monolayer NbOCl$_{2}$ (NbOI$_{2}$ type), at +4% strain along the metal-oxygen chain axis with the other axis held, relaxed from a polar start by DFT-PBEsol (remark: not checked against measurements) -> 2D stress along the metal-oxygen chain axis (positive if tensile) 3.02 N/m, 2D stress along the halogen-bridged axis (positive if tensile) 0.25 N/m